amorphous GeS2, reaction S-S + CH3OH → S-OCH3 + H-S of one molecule with one S-S bond, at one 2.06 Å bond picked for a low product, with the attacked S bonded to 1 S and 1 Ge, and the leaving S to 1 S and 1 Ge at an angle of 95° to the bond, before the molecule comes by r2SCAN+rVV10 (remark: a learned potential made the glass) -> Bader charge on the attacked S atom -0.32 e, AIM charge on the departing sulfur atom -0.32 e